First-principles data

Crystal & Space group & System & Method & Remark & Electron affinity χ [eV] \\
\hline
CaS$_2$C$_2$O$_6$F$_6$ & R$\bar{3}$ & freestanding sheet, number of layers: 2 & DFT-LDA & - & 1.09 \\
(010)-oriented CsSnFBr$_2$ surface & P2$_1$/m & 8.7-Å-thick slab & HISS+SOC & doubtful: the cells may differ in a second way, such as a distortion that only some of them made, so their differences needn't come from the stated change & 2.15 \\
ZrSeTe & P6$_3$mc & freestanding sheet, number of layers: 3 & mBEEF & - & 5.11 \\
Hf$_3$Zr$_2$S$_2$Se$_8$ & Cm & freestanding sheet, number of layers: 2 & TM & - & 5.08 \\
SnBiSbTe$_4$ & - & freestanding sheet & HSE06 hybrid DFT & - & 4.23 \\
(001)-oriented In$_2$S$_2$Se surface & C2/c & 8.9-Å-thick slab & HSE06 hybrid DFT & - & 4.44 \\
Ga$_2$SeS & - & freestanding sheet & DFT (PBEsol) & - & 3.73 \\
(010)-oriented LaAuS$_2$ surface & C2/m & 9.2-Å-thick slab & HSE06 hybrid DFT & - & 3.16 \\
WMoS$_3$Te & Pm & freestanding sheet, 1 layer thick & r²SCAN+D3(BJ) & doubtful & 3.57 \\
(11$\bar{2}$0)-oriented HgGa$_4$Sb$_4$Te surface & R3m & 6.5-Å-thick slab & DFT-LDA & - & 4.69 \\
Ca5Se4Te & I4/m & (001) surface, 6.0 Å film & PBEsol+D3 & - & 2.34 \\
(11$\bar{2}$0)-oriented SrTa$_2$O$_6$ surface & P$\bar{3}$1m & 10.6-Å-thick slab & HSE06 hybrid DFT & - & 2.78 \\